Computed values

## a-SiO₂ with an OH site density of 4.1 sites/nm², bis(ethylcyclopentadienyl)ruthenium adsorbed on a full inhibitor layer of phenol (bound by phenol + OH* → C6H5O* + H2O; 4.1 per nm²), 1.45 nm² cell, gas at 10 Pa
transition-state theory on ωB97M-V//r2SCAN+rVV10 results
remark: not checked against measurements; one patch of a glass that a learned potential made; the slab has a lower form; with estimated vibrations
log10 θeq of the intact molecule at 250 °C, neglecting reactions: -4.8

## a-HfO₂ with an OH site density of 6.7 sites/nm², acetone adsorbed, 1.19 nm² cell, gas at 10 Pa
transition-state theory on rev-vdW-DF2//r2SCAN+rVV10 results
remark: not checked against measurements; one patch of a glass that a learned potential made
log10 θeq of the intact molecule at 250 °C, neglecting reactions: -5.2

## clean Cu(111), tris(dimethylamino)silane adsorbed on a full inhibitor layer of aniline (bound by aniline → C6H6N* + ½ H2; 5.4 per nm²), less one molecule per cell,, 1.48 nm² cell, gas at 10 Pa
transition-state theory on r2SCAN+rVV10 results
remark: not checked against measurements; with estimated vibrations
log10 θeq of the intact molecule at 250 °C, neglecting reactions: -9.8

## a-Al₂O₃ with an OH site density of 7.2 sites/nm², MoO2Cl2 adsorbed on a full inhibitor layer of pinacolborane (bound by HBpin + H* → BC6H12O2* + H2; 2.7 per nm²), 1.11 nm² cell, gas at 10 Pa
transition-state theory on r2SCAN+rVV10 results
remark: not checked against measurements; one patch of a glass that a learned potential made; the slab has a lower form; with estimated vibrations
log10 θeq of the intact molecule at 400 °C, neglecting reactions: -8.8

## bare TiN(100), Mo(CO)6 adsorbed on a full inhibitor layer of thiophene (bound by thiophene → C4H3S* + ½ H2; 3.9 per nm²), 1.78 nm² cell, gas at 10 Pa
transition-state theory on rev-vdW-DF2//r2SCAN+rVV10 results
remark: not checked against measurements; its electronic state is in doubt; with estimated vibrations
log10 θeq of the intact molecule at 250 °C, neglecting reactions: -9.7

## clean Mo(110), Mo(CO)6 adsorbed on a full inhibitor layer of acetic acid (bound by AcOH → C2H3O* + O* + ½ H2; 3.9 per nm²), less one molecule per cell,, 1.54 nm² cell, gas at 10 Pa
transition-state theory on r2SCAN+rVV10 results
remark: not checked against measurements; with estimated vibrations
log10 θeq of the intact molecule at 250 °C, neglecting reactions: -5.7

## clean Ru(0001), tris(acetylacetonato)rhodium adsorbed on a full inhibitor layer of aniline (bound by aniline → C6H6N* + ½ H2; 1.9 per nm²), 1.57 nm² cell, gas at 10 Pa
transition-state theory on rev-vdW-DF2//r2SCAN+rVV10 results
remark: not checked against measurements; with estimated vibrations
log10 θeq of the intact molecule at 250 °C, neglecting reactions: -7.9

## clean Rh(111), bis(ethylcyclopentadienyl)ruthenium adsorbed on a full inhibitor layer of aniline (bound by aniline → C6H6N* + ½ H2; 3.0 per nm²), 0.99 nm² cell, gas at 10 Pa
transition-state theory on r2SCAN+rVV10 results
remark: not checked against measurements; crowded by its periodic images; r2SCAN+rVV10's magnetism here may be an artefact; with estimated vibrations
log10 θeq of the intact molecule at 250 °C, neglecting reactions: -3.9

## bare Co(0001), bis(acetylacetonato)dicarbonylruthenium adsorbed, 1.47 nm² cell, gas at 10 Pa
transition-state theory on optB88-vdW//r2SCAN+rVV10 results
remark: not checked against measurements; crowded by its periodic images; the adsorbed molecule has a nearly broken bond
log10 θeq of the intact molecule at 250 °C, neglecting reactions: -0.5

## bare W(110), triisobutylaluminium adsorbed on a full inhibitor layer of aniline (bound by aniline → C6H6N* + ½ H2; 2.7 per nm²), less one molecule per cell,, 1.48 nm² cell, gas at 10 Pa
transition-state theory on r2SCAN+rVV10 results
remark: not checked against measurements; with estimated vibrations
log10 θeq of the intact molecule at 250 °C, neglecting reactions: 0.0

## hydroxylated hexagonal La₂O₃(0001) (10.0 OH/nm²), MoO2Cl2 adsorbed on a full inhibitor layer of butanethiol (bound by BuSH + OH* → C4H9S* + H2O; 5.8 per nm²), 1.20 nm² cell, gas at 10 Pa
transition-state theory on optB88-vdW//r2SCAN+rVV10 results
remark: not checked against measurements; the slab has a lower form; the surface has many forms, and lower ones may exist; with estimated vibrations
log10 θeq of the intact molecule at 400 °C, neglecting reactions: -10.5

## amorphous Si₃N₄ with 4.3 NH₂ and 4.3 NH per 100 Å² of surface, tetrakis(dimethylamido)hafnium adsorbed on a full inhibitor layer of phenol (bound by phenol → C6H5O* + H*; 1.7 per nm²), less one molecule per cell,, 1.16 nm² cell, gas at 10 Pa
transition-state theory on rev-vdW-DF2//r2SCAN+rVV10 results
remark: not checked against measurements; one patch of a glass that a learned potential made; the slab has a lower form; with estimated vibrations
log10 θeq of the intact molecule at 250 °C, neglecting reactions: -10.0

## Ge(100)-2×1:H, with a single H on every dimer atom, SiHCl3 adsorbed, 1.28 nm² cell, gas at 10 Pa
transition-state theory on rev-vdW-DF2//r2SCAN+rVV10 results
remark: not checked against measurements
log10 θeq of the intact molecule at 250 °C, neglecting reactions: -10.3

## Cu2O(100) with 5.6 bridging OH per nm² (a model of copper's native oxide), carrying the product of O-H* + Mo(NtBu)2(NMe2)2 → O-Mo(NtBu)2(NMe2)* + HNMe2, H2 adsorbed, 1.43 nm² cell, gas at 10 Pa
transition-state theory on optB88-vdW//r2SCAN+rVV10 results
remark: not checked against measurements
log10 θeq of the intact molecule at 250 °C, neglecting reactions: -7.7

## bare cubic TaN(100), distorted, MoO2Cl2 adsorbed on a full inhibitor layer of bis(dimethylamino)dimethylsilane (bound by SiMe2(NMe2)2 → SiC4H12N* + C2H6N*; 1.3 per nm²), 1.54 nm² cell, gas at 10 Pa
transition-state theory on r2SCAN+rVV10 results
remark: not checked against measurements; its electronic state is in doubt; the ideal slab's distortion is peculiar to this cell; with estimated vibrations
log10 θeq of the intact molecule at 400 °C, neglecting reactions: 0.0

## amorphous WO₃ with an OH density of 4.1 nm⁻², as a model of native W oxide, MoCl5 adsorbed on a full inhibitor layer of 3-hexyne (bound by hexyne + H* → C6H11*; 2.7 per nm²), less one molecule per cell,, 1.46 nm² cell, gas at 10 Pa
transition-state theory on HSE06-D3(BJ)//r2SCAN+rVV10 results
remark: not checked against measurements; one patch of a glass that a learned potential made; with estimated vibrations
log10 θeq of the intact molecule at 400 °C, neglecting reactions: -7.3